Au7 Sb3 (P-1, No. 2) | PBEsol | N(E) within ~0.4 eV of E_F: 0.372 states/eV per atom
VRh7 (Fm-3m), neutral Rh-on-V antisite, 32-atom cell | r2SCAN | N(E) within ~0.4 eV of E_F: 1.120 states/eV per atom
Ba1 Co1 O6 Sr1 W1 (F-43m, No. 216), neutral vacant Ba site (Va_Ba), 40 atoms/cell | r2SCAN (remark: not the ground state; doubtful: the run may have ended in a false, metastable or unconverged electronic or spin state) | N(E) within ~0.4 eV of E_F: 0.232 states/eV per atom | spin polarisation near the Fermi level: -91.78 %
TiB (Pnma), Ga substituting for B, 6.25% Ga | r2SCAN+rVV10 | N(E) within ~0.4 eV of E_F: 0.488 states/eV per atom
Cr4 Ga1 (I4/m, No. 87), vanadium at the Cr position, 5% V doping | r2SCAN+rVV10 (remark: doubtful: the average over energy may be far from the value at the Fermi level itself, and can even change the other way) | N(E) within ~0.4 eV of E_F: 0.648 states/eV per atom
Sc3 Si5 (P31m, No. 157), neutral vacant Si site (Va_Si) (6-fold site), 24 atoms/cell | rMS-RPBEl | N(E) within ~0.4 eV of E_F: 0.344 states/eV per atom
As2 P1 S3 Y6 (P-1, No. 2), neutral vacant Y site (Va_Y) (next to 3 As and 3 S), 36 atoms/cell | LDA | N(E) within ~0.4 eV of E_F: 0.268 states/eV per atom
Pd12Ag3Ge (P4/mmm), neutral Ge-on-Pd antisite (site 1 of 5), 32-atom cell | PBEsol | N(E) within ~0.4 eV of E_F: 0.810 states/eV per atom